Crystal, System, Method, Remark, Eel(S = 0) − Eel(S = 1) [eV]
gaseous CoH(cod), "name: (1,5-cyclooctadiene)hydridocobalt", r2SCAN-D4//ωB97X-D3(BJ), "the singlet is spin-contaminated, so the true gap may differ much; a ground state's spin is unsure", 0.33